{"formula": "orthorhombic B₅MnTa₄", "sg": "Cmcm", "case": "compare: mixture", "xc": "PBEsol against the same mixture", "formation energy with respect to competing phases (PBEsol) [meV atom⁻¹]": 37}
{"formula": "tetragonal TlPb₂CmTe₄", "sg": "I4/mmm", "case": "compare: mixture", "xc": "PBEsol against the same mixture", "formation energy with respect to competing phases (PBEsol) [meV atom⁻¹]": 39}
{"formula": "rhombohedral Rh₃SiY₂", "sg": "R3̄m", "case": "compare: mixture", "xc": "PBEsol against the same mixture", "formation energy with respect to competing phases (PBEsol) [meV atom⁻¹]": -20}
{"formula": "orthorhombic HfLuO₄Rb", "sg": "Pmc2₁", "case": "compare: mixture", "xc": "PBEsol against the same mixture", "formation energy with respect to competing phases (PBEsol) [meV atom⁻¹]": 30}
{"formula": "trigonal O₆SiTeTl₂", "sg": "P3̄1c", "case": "compare: mixture", "xc": "PBEsol against the same mixture", "formation energy with respect to competing phases (PBEsol) [meV atom⁻¹]": -18}
{"formula": "Cs3InH6", "sg": "C2/m", "case": "compare: mixture", "xc": "PBEsol against the same mixture", "formation energy with respect to competing phases (PBEsol) [meV atom⁻¹]": 27}
{"formula": "rhombohedral AsH₆LiO₆", "sg": "R3", "case": "compare: mixture", "xc": "PBEsol against the same mixture", "formation energy with respect to competing phases (PBEsol) [meV atom⁻¹]": 37}
{"formula": "orthorhombic GeReTa", "sg": "Ima2", "case": "compare: mixture", "xc": "PBEsol against the same mixture", "formation energy with respect to competing phases (PBEsol) [meV atom⁻¹]": 46}